Computed values

4H-silver iodide, atomically thin sheet, number of layers: 3 by HSE06+D3 → mean electron mass 0.29 m_e
Fe1 Ni2 (I4/mmm), (110) slab, film 8.7 angstroms in thickness by PET-OMat-S (machine-learned potential) → surface energy 2.44 J/m2